Mg4Ag3Ge [R-3m, rhombohedral] by DFT-PBEsol => DOS within ~0.2 eV of EF 0.288 states/eV per atom